Computed values

## orthorhombic B₆N₅P [Amm2]
SevenNet-0 (machine-learned potential) results
remark: doubtful: it includes the strain energy of another functional's geometry
formation energy: -0.81 eV per atom

## Ti3PtAl4 [Pm]
DFT-PBE results
formation energy: -0.51 eV per atom

## rhombohedral Ni₂PBr [R3m]
DFT-PBE results
formation energy: -0.05 eV per atom

## Ta2TiSi6 [C222]
DFT-PBEsol results
formation energy: -0.63 eV per atom

## rhombohedral Mg₂GeSiO₆ [R3]
DFT-r2SCAN results
formation energy: -2.64 eV per atom

## Hf3Zr3AlGe [R-3]
LAK results
remark: doubtful: it includes the strain energy of another functional's geometry
formation energy: -0.19 eV per atom

## monoclinic WMo₂N₃ [C2/m], C2/m chemical order, 33% hetero-pairs
optB88-vdW results
remark: doubtful: it includes the strain energy of another functional's geometry
formation energy: -0.53 eV per atom

## hexagonal GaBi [P6₃/mmc]
DFT-PBE results
remark: doubtful: it includes the strain energy of another functional's geometry
formation energy: 0.15 eV per atom